Computed values

| Compound | Case | Functional | Remark | Result |
|---|---|---|---|---|
| H interstitial in the interfacial region of amorphous Al2O3 on the (-201) surface of β-Ga2O3 | 4.3 Å into the β-Ga2O3 from interface 1, bonded to 1 O at charge +1, bonded to 2 Ga at charge -1 | HSE06 | one site in one model; one charge is only metastable; this method missed its lab check | (+1/-1) CTL referenced to the VBM of β-Ga2O3 4.37 eV; transition level below conduction band of β-Ga2O3 (+1/-1) -0.17 eV; +1/-1 CTL referenced to the VBM of amorphous Al2O3 3.67 eV; E_C − E_t (+1/-1, a-Al2O3) 1.76 eV |
| an O vacancy with added NH near the interface of amorphous SiO2 on β-Ga2O3(-201) | 1.0 Å into the β-Ga2O3 from interface 1 | r2SCAN | one site in one model; a metastable level in HSE06; the passivant doesn't stay bonded at the defect; the same calculation in HSE06 missed its lab check | (+1/0) CTL referenced to the VBM of β-Ga2O3 0.42 eV |